BLYP run on L12-ordered CrPt3, silver on the chromium site, 1 in every 8 substituted finished: electronic density of states near the Fermi level (within about 0.4 eV) = 1.155 states/eV per atom, spin polarization near EF = 49.07 %, maximum site-projected spin moment = 2.938 μB
r²SCAN+D3(BJ)-ATM run on orthorhombic AsPSr2Zn(110) slab (space group Cmc21, #36), film 12.2 angstroms in thickness finished: conduction band minimum below the vacuum level = 1.68 eV
r2SCAN run on orthorhombic F6Pb2Sr (space group Immm, #71) (remark: doubtful) finished: hole effective mass mh* harmonically averaged over directions = 3.293 m_0
HSE06 run on orthorhombic C3Ti3V (space group Cmcm, #63), tantalum on the titanium site (site 2 of 2), 1 in every 12 substituted finished: electronic density of states near the Fermi level (within about 0.4 eV) = 0.256 states/eV per atom
r2SCAN run on tetragonal Al5NiTaTi (space group P4/mmm, #123), germanium on the aluminum site (next to 8 Al and 4 Ta), 1 in every 20 substituted finished: a-axis length = 3.785 Å, c-axis lattice parameter = 8.447 Å, avg. dopant–NN distance (12 neighbors) = 2.834 Å, volumetric strain based on volume per atom = 0.033 %
r2SCAN run on IrPtSi (space group F-43m), neutral Pt vacancy, 48-atom cell finished: electronic density of states near the Fermi level (within about 0.4 eV) = 0.341 states/eV per atom
SOGGA run on A15 AuTi3, tantalum on the titanium site, 1 in every 24 substituted (remark: doubtful: it includes the strain energy of another functional's geometry) finished: substitutional energy = 0.28 eV
PBEsol+DMFT run on hexagonal IrMg4PtSn2 (space group P-6m2, #187), nickel on the iridium site, 1 in every 4 substituted finished: max. long-lived d moment (PM state) = 0.022 μB, largest equal-time local magnetic moment of any d shell = 0.900 μB
vdW-DF-cx run on monoclinic Br2K(010) slab (space group C2/m, #12), film 4.9 angstroms in thickness finished: conduction band minimum below the vacuum level = 3.77 eV
r2SCAN run on tetragonal Au2MnPd9 (space group P4/mmm, #123), cadmium on the gold site, 1 in every 8 substituted finished: electronic density of states near the Fermi level (within about 0.4 eV) = 0.875 states/eV per atom, spin polarization near EF = -14.92 %, cell spin magnetic moment = 25.1 μB, maximum site-projected spin moment = 4.271 μB
PBEsol run on Sr2MgAu4Ge3 (space group P-4m2), neutral O interstitial, 30-atom cell finished: electronic density of states near the Fermi level (within about 0.4 eV) = 0.375 states/eV per atom
HSE06 run on monoclinic Au8Ga2Sc(001) slab (space group C2/m, #12), film 6.5 angstroms in thickness finished: calculated electronic band gap = 0.00 eV
r²SCAN+SOC run on tetragonal La6S8Y (space group I4/mmm, #139), neutral vacant sulfur site (6-fold site), 30-atom host supercell, chemical potentials taken from the elemental phases (remark: doubtful: it includes the strain energy of another functional's geometry) finished: ΔEf = 5.33 eV
EAM (force field) run on tetragonal Co2Mo2W (space group I4mm, #107) finished: Voigt–Reuss–Hill shear modulus = 89.98 GPa, Hill Young's modulus EH = 236.2 GPa, c11 = 328.8 GPa, c12 = 167.5 GPa, c13 = 158.4 GPa, c33 = 271.8 GPa
SevenNet-l3i5 (machine-learned potential) run on cubic AlInO2Sr6 (space group Fm-3m, #225) finished: enthalpy of formation = -1.26 eV atom⁻¹
r2SCAN run on rock-salt lead telluride, neutral lead on the tellurium site, periodic cell with 32 atoms (remark: doubtful: the moment doesn't fit the electron count, so bands are partly filled on this k-mesh) finished: cell spin magnetic moment = 0.996 μB, maximum site-projected spin moment = 0.193 μB
HSE06 run on orthorhombic AlMoO8Sr4 (space group Cmmm, #65) finished: electronic density of states near the Fermi level (within about 0.4 eV) = 0.005 states/eV per atom
HSEsol+SOC run on rhombohedral P2Sb12Se14Te7 (space group R3, #146), two widely spaced dopants (remark: doubtful: it includes the strain energy of another functional's geometry) finished: pair interaction energy (negative = attractive) = 0.089 eV
r2SCAN run on nickel(110) slab, film 7.3 angstroms in thickness finished: vacuum work function = 4.17 eV [expt.: work function = 5.04 eV (fcc, single crystal, (110) face, photoemission)]
HSE06 run on Bi2CaS4, neutral vacant bismuth site in a sheet, periodic cell with 28 atoms (remark: doubtful) finished: ionization potential = 6.40 eV
HSE06 run on Mo2CuAl9 (space group P312), neutral Cu-on-Mo antisite (next to 12 Al), 36-atom cell, from the pure elements (remark: doubtful: it includes the strain energy of another functional's geometry) finished: ΔEf = 1.57 eV
HSE06 run on monoclinic La4PPdS2 (space group P2/m, #10) finished: cell volume per atom = 26.6 Å3/atom
EAM (force field) run on monoclinic CuTa5(110) slab (space group C2/m, #12), film 12.8 angstroms in thickness finished: surface energy = 2.42 J/m²
r2SCAN run on Mg3Au2In (space group P4/mmm), (110) surface, 9.4 Å film (remark: doubtful) finished: vacuum work function = 4.09 eV
SevenNet-l3i5 (machine-learned potential) run on orthorhombic S3TeZn4 (space group Amm2, #38), bismuth on the tellurium site, 1 in every 4 substituted finished: substitutional energy = 1.92 eV
vdW-DF3-opt2 run on beta1-Cu3Al (space group Fm-3m), Li substituting for Cu (next to 4 Al and 4 Cu), 8.33% Li (remark: doubtful) finished: electronic density of states near the Fermi level (within about 0.4 eV) = 0.290 states/eV per atom
r²SCAN+rVV10 run on monoclinic CaO5V2 (space group P21/m, #11), cadmium on the vanadium site, 1 in every 8 substituted (remark: doubtful: it includes the strain energy of another functional's geometry) finished: substitutional energy = 4.89 eV
r²SCAN+SOC run on CsCl-type iron monosilicide, osmium on the iron site, with 12.5% osmium finished: electronic density of states near the Fermi level (within about 0.4 eV) = 0.340 states/eV per atom
PBEsol run on tetragonal Ag4Lu(110) slab (space group I4/m, #87), film 9.4 angstroms in thickness finished: electronic density of states near the Fermi level (within about 0.2 eV) = 0.419 states/eV per atom
LDA run on monoclinic As2Ga6NP3 (space group Pm, #6), neutral vacant arsenic site (site 1 of 2), 24-atom host supercell, chemical potentials taken from the elemental phases (remark: doubtful: it includes the strain energy of another functional's geometry) finished: ΔEf = 2.80 eV
PBEsol run on monoclinic Cs3F6Ir (space group C2/m, #12), neutral vacant cesium site (9-fold site), periodic cell with 30 atoms finished: calculated largest spacing between adjacent energy levels near the Fermi level = 2.490 eV, calculated energy of the lowest unoccupied state relative to the highest occupied state = 0.000 eV
PBEsol run on trigonal LiNaS4Ta2 (space group P-3m1, #164) finished: calculated electronic band gap = 0.58 eV